DFT results

r2SCAN+rVV10 predicts that a (111) slab of AgCu₂AsTe₄ in I4̄2m has a surface energy γ of 0.4 J/m^2.